Calculated properties

- orthorhombic Fe2Ni5Pd5 (Pmmm), Pmmm ordering, 33% unlike pairs: PET-OMat-S (machine-learned potential) energy relative to the Pmmm order with 67% unlike pairs -0.301 meV/atom